{"formula": "MgRhGe", "sg": "P4/nmm", "xc": "r²SCAN", "formation energy from the elements [eV/atom]": -0.57}
{"formula": "Ca4N4ScY", "sg": "#160", "xc": "r²SCAN", "net magnetization [μB per atom]": 0.00}
{"formula": "HgPt2Te3", "sg": "#164", "case": "(0001) surface", "xc": "r2SCAN+rVV10", "surface energy σ [J/m2]": 0.39}
{"formula": "S2Sn", "sg": "#164", "xc": "HSE06", "calculated E_g [eV]": 2.50, "measured": "band gap = 2.3 eV (hexagonal)"}
{"formula": "As2Ca9MnO16", "sg": "#166", "xc": "r2SCAN+U+rVV10", "elastic shear modulus [GPa]": 57, "Young's modulus [GPa]": 146}
{"formula": "B3 BeSe", "case": "carriers: holes", "xc": "PBEsol, with HSE06's band energies", "μ_h (best axis, full matrix elements) [cm²/Vs]": 260, "weighted hole mobility μ(m*_DOS/m_e)^(3/2) [cm²/Vs]": 220, "hole transport lifetime τ_tr [fs]": 82, "thermopower magnitude at a hole density of 10¹⁸ cm⁻³ from the same model [uV/K]": 430, "acoustic-phonon share of the inverse hole mobility 1/μ_h (nearest 5%) [%]": 25, "hole DOS effective mass from the HSE06 band structure [m₀]": 0.90}
{"formula": "GeHfS4Sn", "sg": "#62", "xc": "r2SCAN+rVV10", "V/N [Å³ per atom]": 22.5}
{"formula": "As4B2GeO13Si", "sg": "#1", "xc": "r2SCAN0", "net magnetization [μB per atom]": 0.00}
{"formula": "AlInSe3", "sg": "#8", "xc": "DD-r2SCANH with spin-orbit coupling", "E_g^dir − E_g (DD-r2SCANH) [eV]": 0.09}
{"formula": "ZnInGeN3", "sg": "C2221", "xc": "r2SCAN+rVV10", "D_calc [g/cm3]": 6.50, "formation energy with respect to competing phases [meV/atom]": 46, "cohesive energy (E_coh) [eV/atom]": 4.06}
{"formula": "ScTaO4", "sg": "P21/c", "xc": "DD-RSH-CAM with spin-orbit coupling", "offset of the lowest direct gap above the band gap calculated with DD-RSH-CAM [eV]": 0.00}
{"formula": "InSb3S6", "sg": "C2/m", "xc": "r2SCAN+rVV10", "V/N [Å³ per atom]": 24.0}
{"formula": "F2Mo3O7", "sg": "#63", "xc": "r²SCAN", "formation energy from the elements [eV/atom]": -2.29}
{"formula": "GeMg3Te4", "sg": "#166", "xc": "r2SCAN+rVV10", "bulk elastic modulus [GPa]": 53}
{"formula": "CsCl-type CaTe", "xc": "HSE06", "calculated direct band gap [eV]": 0.37}
{"formula": "AlCrMoO6", "sg": "#102", "case": "temperature: 300", "xc": "r2SCAN+U", "Γ_4ph/Γ_total of heat-carrying phonons at 300 K (r2SCAN+U, BTE) [%]": 3.1, "r2SCAN+U BTE phonon MFP at 50% thermal conductivity accumulation at 300 K [nm]": 57.3, "Δκ_lat/κ_lat on full isotopic enrichment of every element (r2SCAN+U, 300 K) [%]": 2.6}